At the r2SCAN+rVV10 level, (0001)-oriented AlN with NH₂ (θ = 0.75) and NH₃ (θ = 0.25) on separate top Al atoms, after Cl-for-NH₂ substitution at an areal density of 3.0 × 10¹⁴ cm⁻² (surface unit cell of 1.00 nm²) (remark: from a provisional projection; the polar slab has an unscreened field) shows a mean Cl-Al ICOHP (added Cl bonded to 1 Al) of -6.21 eV and a mean Cl-Al bond order ICOBI (added Cl bonded to 1 Al) of 0.69.